Compound & System & Method & Remark & Result \\
\hline
amorphous MgAl2O4 & reaction Al-O + HF → Al-F + H-O of one molecule with one Al-O bond, at one 1.76 Å bond picked for a low transition state, with the attacked Al bonded to 4 O, and the leaving O to 2 Al and 1 Mg at angles of 109° and 151° to the bond, in the product & r2SCAN+rVV10 & a learned potential made the glass; other bonds change too; the attacked bond doesn't fully break & Bader charge of the attacked Al 2.52 e; Bader charge of the leaving O -1.55 e; Bader charge of the molecule's F -0.88 e; Bader charge of the transferred H 0.63 e \\
LaAlO3 (amorphous) & reaction Al-O + NH3 → Al-NH2 + H-O of one molecule with one Al-O bond, at one 1.78 Å bond picked for a low transition state and for a low product, with the attacked Al bonded to 4 O, and the leaving O to 3 Al and 1 La at angles of 91°, 92° and 175° to the bond, before the molecule comes & r2SCAN+rVV10 & a learned potential made the glass & Bader charge of the attacked Al 2.47 e; Bader charge of the leaving O -1.65 e \\